Simulation summary

LDA on r²SCAN+rVV10 geometries predicts that a wurtzite Al0.67Sc0.33N(0001) thin-film capacitor with its top and bottom Cu(111) electrodes shorted together (t_FE = 8 cation layers, ordered alloy (minority-cation zigzag chains), Cu (fcc) strained to the FE, abrupt interfaces, single domain) (remark: the same calculation in r2SCAN+rVV10 missed its lab check; includes any change in the interface's bonding) has a ΔΦ_B for electrons (P away from electrode − P toward electrode) of 0.29 eV.

r2SCAN meta-GGA gives the carbon–oxygen complex (C_Si–O_i) in low quartz (SiO2) (net charge 0 e) a Bader charge on a single O atom at 3.9 Å from the defect centre of -1.62 e.